Task: estimate the PBEsol result for a (001)-oriented Ti2V2C3 surface in C2/m, #12 (t_film = 9.9 Å) (remark: doubtful: the cells may be in different spin or electronic states, so their differences needn't come from the stated change).
Answer: density of states within about 0.2 eV of the Fermi energy 0.509 states/eV per atom

Task: estimate the LDA result for a (10-10)-oriented TiTaAl surface in P63/mmc, #194 (t_film = 3.9 Å).
Answer: density of states within about 0.2 eV of the Fermi energy 1.299 states/eV per atom